[hybrid DFT (HSE06)] TaRuNiO6 (No. 65): net magnetic moment = 0.11 μB/atom
[r2SCAN+rVV10] SnMoO5 (P21): net magnetic moment = 0.00 μB/atom
[DFT (r2SCAN)] Tc5Sr4O15 (No. 166): net magnetic moment = 0.00 μB/atom
[DFT (r2SCAN)] WNbZrN5 (No. 36): net magnetic moment = 0.00 μB/atom
[DFT (r2SCAN)] Mo2SrO4 (No. 11) (remark: the magnetic order is undecided): net magnetic moment = 0.04 μB/atom
[DFT (r2SCAN)] Ba3SiSe5 (No. 186): net magnetic moment = 0.00 μB/atom
[r2SCAN+rVV10] Ni2SbP (No. 57): net magnetic moment = 0.00 μB/atom
[r2SCAN+rVV10] WSnO3 (No. 2): net magnetic moment = 0.00 μB/atom
[r2SCAN+rVV10] RuFeCo2S5 (No. 8): net magnetic moment = 0.00 μB/atom
[DFT (r2SCAN)] Ru5Mg (No. 187): net magnetic moment = 0.00 μB/atom
[DFT (r2SCAN)] BeB2ON2 (No. 156): net magnetic moment = 0.00 μB/atom
[DFT (r2SCAN)] CaAg2WS4 (Pca21): net magnetic moment = 0.00 μB/atom
[DFT (r2SCAN)] AlNaPo2 (No. 122): net magnetic moment = 0.00 μB/atom
[r2SCAN+rVV10] CuAg2SbO4 (No. 13): net magnetic moment = 0.00 μB/atom
[r2SCAN+rVV10] MnCsP (No. 129): net magnetic moment = 0.00 μB/atom
[DFT (r2SCAN)] RuHfZnO6 (No. 150) (remark: the magnetic order is undecided): net magnetic moment = 0.22 μB/atom
[r2SCAN+rVV10] WRh2O7 (No. 14) (remark: the magnetic order is undecided): net magnetic moment = 0.16 μB/atom
[r2SCAN+U] ZnFeInO4 (P21/m): net magnetic moment = 0.00 μB/atom
[hybrid DFT (HSE06)] AuCuAgNaS2 (No. 119): net magnetic moment = 0.00 μB/atom
[DFT (PBEsol)] Al6Rh4FeLi (No. 123): net magnetic moment = 0.00 μB/atom
[DFT (r2SCAN)] HfOs2Si (No. 225): net magnetic moment = 0.00 μB/atom
[DFT (r2SCAN)] MoMn2F7 (No. 5): net magnetic moment = 0.00 μB/atom
[r2SCAN+rVV10] Bi4CaSr2RaFr4 (No. 31): net magnetic moment = 0.00 μB/atom
[DFT (r2SCAN)] Ir5BaB3 (No. 5): net magnetic moment = 0.00 μB/atom
[DFT (r2SCAN)] Cu2MoO3 (P1): net magnetic moment = 0.00 μB/atom
[DFT (r2SCAN)] Ca2LaTi2N5 (I4/mmm): net magnetic moment = 0.00 μB/atom
[DFT (r2SCAN)] AlPt4Hf (No. 139): net magnetic moment = 0.00 μB/atom
[DFT (r2SCAN)] SnAlTe (No. 166): net magnetic moment = 0.00 μB/atom
[DFT (r2SCAN)] MoZr3N6 (No. 36): net magnetic moment = 0.00 μB/atom
[r2SCAN+U+rVV10] MnFeO3H (No. 59): net magnetic moment = 0.00 μB/atom
[DFT (r2SCAN)] AgPtPd2Ni2 (No. 123) (remark: the magnetic order is undecided): net magnetic moment = 0.46 μB/atom
[r2SCAN+rVV10] Ni2YLaTe5 (No. 10): net magnetic moment = 0.03 μB/atom